optB86b-vdW run on bilayer of GaSe-type GaInS2 (S-In-Ga-S from the bottom) on GaSe midway between AbbA BccB and AbbA CaaC stacking, stacking sequence read from the bottom up, capital letters denote anions, lattice-matched by strain (remark: not checked against measurements) finished: out-of-plane potential difference (top minus bottom, in vacuum) = 247.9 mV
optB86b-vdW run on bilayer of GaSe-type Ga2SSe (S-Ga-Ga-Se from the bottom) on GaSe in AbbA CaaC stacking, stacking sequence read from the bottom up, capital letters denote anions, lattice-matched by strain (remark: not checked against measurements) finished: out-of-plane potential difference (top minus bottom, in vacuum) = 252.3 mV, wavenumber of the rigid-layer shear mode = 13.7 cm⁻¹, interlayer breathing mode frequency in the rigid-layer approximation = 26.0 cm⁻¹
rev-vdW-DF2 run on an antiparallel bilayer of H-WTe2 on SnS2 in AbC CbC stacking, sites lettered from the bottom, anions in capitals, strained to a common lattice (remark: not checked against measurements; rough, as the gap is nearly or fully closed) finished: out-of-plane potential difference (top minus bottom, in vacuum) = 395.1 mV
HSE06-D3(BJ) on r²SCAN+rVV10 geometries run on parallel heterobilayer of CdCl2 on HfSe2 with AbC BcA stacking, stacking sequence read from the bottom up, capital letters denote anions, lattice-matched by strain (remark: not checked against measurements) finished: out-of-plane potential difference (top minus bottom, in vacuum) = 20.4 mV
HSE06-D3(BJ) on r²SCAN+rVV10 geometries run on bilayer of GaSe-type Ga2SSe (S-Ga-Ga-Se from the bottom) on ZrS2 in AbC BccB stacking, stacking sequence read from the bottom up, capital letters denote anions, lattice-matched by strain (remark: not checked against measurements) finished: out-of-plane potential difference (top minus bottom, in vacuum) = 211.3 mV
rev-vdW-DF2 run on antiparallel MgBr2/SnSe2 heterobilayer (MgBr2 on top) in AbC CbA stacking, stacking sequence read from the bottom up, capital letters denote anions, lattice-matched by strain (remark: not checked against measurements) finished: out-of-plane potential difference (top minus bottom, in vacuum) = 67.8 mV
rev-vdW-DF2 run on bilayer of SnSSe (S-Sn-Se from the bottom) on SnSe2 in AbC AcB stacking, stacking sequence read from the bottom up, capital letters denote anions, lattice-matched by strain (remark: not checked against measurements) finished: out-of-plane potential difference (top minus bottom, in vacuum) = 232.7 mV, wavenumber of the rigid-layer shear mode = 17.7 cm⁻¹, interlayer breathing mode frequency in the rigid-layer approximation = 28.6 cm⁻¹
rev-vdW-DF2 run on anti-aligned GeI2 bilayer in the AbC AcB registry, stacking sequence read from the bottom up, capital letters denote anions (remark: not checked against measurements) finished: out-of-plane potential difference (top minus bottom, in vacuum) = 9.7 mV, wavenumber of the rigid-layer shear mode = 12.4 cm⁻¹, interlayer breathing mode frequency in the rigid-layer approximation = 24.4 cm⁻¹, average electrostatic potential at the top-layer atoms relative to the bottom-layer atoms = 9.6 mV
optB86b-vdW run on monolayer AlSe (GaSe type) on monolayer HfSe2, parallel-stacked, AbC AbbA, stacking sequence read from the bottom up, capital letters denote anions, lattice-matched by strain (remark: not checked against measurements) finished: out-of-plane potential difference (top minus bottom, in vacuum) = 102.2 mV, wavenumber of the rigid-layer shear mode = 15.9 cm⁻¹, interlayer breathing mode frequency in the rigid-layer approximation = 29.2 cm⁻¹
HSE06-D3(BJ) on r²SCAN+rVV10 geometries run on anti-aligned MgBr2 bilayer in the AbC AcB registry, stacking sequence read from the bottom up, capital letters denote anions (remark: not checked against measurements) finished: out-of-plane potential difference (top minus bottom, in vacuum) = -4.3 mV
HSE06-D3(BJ) on r²SCAN+rVV10 geometries run on bilayer of MoSiGeN4 (N-Ge-N-Mo-N-Si-N from the bottom) on WSi2N4 in AbBcBbA CbBaBbC stacking, stacking sequence read from the bottom up, capital letters denote anions, lattice-matched by strain (remark: not checked against measurements) finished: out-of-plane potential difference (top minus bottom, in vacuum) = 572.5 mV
optB86b-vdW run on an antiparallel bilayer of MgBr2 on GaSe in AbbA BaC stacking, sites lettered from the bottom, anions in capitals, strained to a common lattice (remark: not checked against measurements) finished: out-of-plane potential difference (top minus bottom, in vacuum) = 105.1 mV, wavenumber of the rigid-layer shear mode = 13.1 cm⁻¹, interlayer breathing mode frequency in the rigid-layer approximation = 28.2 cm⁻¹
optB86b-vdW run on ZrSSe on SnSe2 with the Se plane at the interface (Se-Zr-S upward), AbC CbA stacking, stacking sequence read from the bottom up, capital letters denote anions, lattice-matched by strain (remark: not checked against measurements) finished: out-of-plane potential difference (top minus bottom, in vacuum) = -25.4 mV
HSE06-D3(BJ) on r²SCAN+rVV10 geometries run on PtSSe/SnS2 heterobilayer (PtSSe on top, ordered S-Pt-Se from the bottom) at the midpoint between the AbC AbC and AbC BcA stackings, stacking sequence read from the bottom up, capital letters denote anions, lattice-matched by strain (remark: not checked against measurements) finished: out-of-plane potential difference (top minus bottom, in vacuum) = 688.7 mV
HSE06-D3(BJ) on r²SCAN+rVV10 geometries run on parallel bilayer of CdI2-type ZnBr2 on SnSe2 in AbC CaB stacking, stacking sequence read from the bottom up, capital letters denote anions, lattice-matched by strain (remark: not checked against measurements) finished: out-of-plane potential difference (top minus bottom, in vacuum) = 40.1 mV
HSE06-D3(BJ) on r²SCAN+rVV10 geometries run on bilayer of GaSe-type Ga2SSe (Se-Ga-Ga-S from the bottom) on GaS midway between AbbA BccB and AbbA CaaC stacking, stacking sequence read from the bottom up, capital letters denote anions, lattice-matched by strain (remark: not checked against measurements) finished: out-of-plane potential difference (top minus bottom, in vacuum) = -215.9 mV
rev-vdW-DF2 run on a bilayer of PtSSe (S-Pt-Se from the bottom) on HfS2 in AbC AbC stacking, sites lettered from the bottom, anions in capitals, strained to a common lattice (remark: not checked against measurements) finished: out-of-plane potential difference (top minus bottom, in vacuum) = 550.3 mV, wavenumber of the rigid-layer shear mode = 19.9 cm⁻¹, interlayer breathing mode frequency in the rigid-layer approximation = 30.4 cm⁻¹
r²SCAN+rVV10 run on bilayer of H-WSeTe (Se-W-Te from the bottom) in AbA BcB stacking, stacking sequence read from the bottom up, capital letters denote anions (remark: not checked against measurements) finished: out-of-plane potential difference (top minus bottom, in vacuum) = 1344.0 mV, electron transfer between the layers (positive when the upper layer gains electrons) = 4.93 ×10¹² cm⁻²
rev-vdW-DF2 run on bilayer of boron phosphide on MoSSe (Se-Mo-S from the bottom) in AbA Bc stacking, stacking sequence read from the bottom up, capital letters denote anions, lattice-matched by strain (remark: not checked against measurements) finished: out-of-plane potential difference (top minus bottom, in vacuum) = -506.7 mV, wavenumber of the rigid-layer shear mode = 28.7 cm⁻¹, interlayer breathing mode frequency in the rigid-layer approximation = 59.1 cm⁻¹
optB86b-vdW run on an antiparallel bilayer of H-WTe2 on HfS2 midway between AbC AcA and AbC BaB stacking, sites lettered from the bottom, anions in capitals, strained to a common lattice (remark: not checked against measurements; rough, as the gap is nearly or fully closed) finished: out-of-plane potential difference (top minus bottom, in vacuum) = 463.9 mV
HSE06-D3(BJ) on r²SCAN+rVV10 geometries run on a bilayer of H-MoSTe (Te-Mo-S from the bottom) on MoSe2 in AbA AbA stacking, sites lettered from the bottom, anions in capitals, strained to a common lattice (remark: not checked against measurements) finished: out-of-plane potential difference (top minus bottom, in vacuum) = -1532.0 mV
HSE06-D3(BJ) on r²SCAN+rVV10 geometries run on a bilayer of PtSSe (S-Pt-Se from the bottom) on GaS in AbbA BaC stacking, sites lettered from the bottom, anions in capitals, strained to a common lattice (remark: not checked against measurements) finished: out-of-plane potential difference (top minus bottom, in vacuum) = 701.0 mV
HSE06-D3(BJ) on r²SCAN+rVV10 geometries run on an antiparallel bilayer of CdCl2 on ZrSe2 in AbC AcB stacking, sites lettered from the bottom, anions in capitals, strained to a common lattice (remark: not checked against measurements) finished: out-of-plane potential difference (top minus bottom, in vacuum) = 42.1 mV
optB86b-vdW run on heterobilayer of SnSSe over GaSe, AbbA BcA stacked, with the SnSSe layer's S, Sn and Se planes in that order going up, stacking sequence read from the bottom up, capital letters denote anions, lattice-matched by strain (remark: not checked against measurements) finished: out-of-plane potential difference (top minus bottom, in vacuum) = 152.0 mV, wavenumber of the rigid-layer shear mode = 16.4 cm⁻¹, interlayer breathing mode frequency in the rigid-layer approximation = 27.8 cm⁻¹
r²SCAN+rVV10 run on a bilayer of BiTeCl (Te-Bi-Cl from the bottom) in AbC AcB stacking, sites lettered from the bottom, anions in capitals (remark: not checked against measurements) finished: out-of-plane potential difference (top minus bottom, in vacuum) = -1923.9 mV, electron transfer between the layers (positive when the upper layer gains electrons) = -1.41 ×10¹² cm⁻²
rev-vdW-DF2 run on bilayer of PtSSe (S-Pt-Se from the bottom) midway between AbC AbC and AbC BcA stacking, stacking sequence read from the bottom up, capital letters denote anions (remark: not checked against measurements) finished: out-of-plane potential difference (top minus bottom, in vacuum) = 1188.0 mV
HSE06-D3(BJ) on r²SCAN+rVV10 geometries run on a bilayer of PtSSe (Se-Pt-S from the bottom) on PtSe2 in AbC AcB stacking, sites lettered from the bottom, anions in capitals, strained to a common lattice (remark: not checked against measurements) finished: out-of-plane potential difference (top minus bottom, in vacuum) = -666.4 mV
HSE06-D3(BJ) on r²SCAN+rVV10 geometries run on monolayer AlS (GaSe type) on monolayer PtS2, antiparallel-stacked, AbC AccA, stacking sequence read from the bottom up, capital letters denote anions, lattice-matched by strain (remark: not checked against measurements) finished: out-of-plane potential difference (top minus bottom, in vacuum) = 149.4 mV